{"formula": "ZrTiSnC (zirconium titanium tin carbide)", "sg": "P6_3mc", "xc": "r2SCAN meta-GGA", "CIE L*": 75, "a*": 1, "CIE b*": -1, "C*": 2}
{"formula": "Ti-Ni-Pd compound Ti6NiPd5", "sg": "C2/m", "xc": "r2SCAN meta-GGA", "V/N [Å³/atom]": 15.1}
{"formula": "Ba2AmTaO6 (barium americium tantalum oxide)", "sg": "C2/m", "xc": "r²SCAN shifted to the HSE06 gap", "energy at which direct absorption first reaches 1 per micrometre [eV]": 3.16, "theoretical absorption onset relative to the band gap [eV]": 0.21, "energy at which direct absorption first reaches 10 per micrometre [eV]": 3.16, "direct-transition absorption coefficient α(589 nm) [per μm]": 0.00, "theoretical maximum power conversion efficiency of a 0.5 μm thick solar cell from direct absorption [%]": 2.0}
{"formula": "Sr-Ni-Ir-Ga compound Sr2NiIrGa4", "sg": "Amm2", "xc": "r2SCAN meta-GGA", "spectral width of the indefinite-permittivity range [eV]": 0.00, "average interband dielectric loss factor ε″ over the 800–2500 nm band": 37}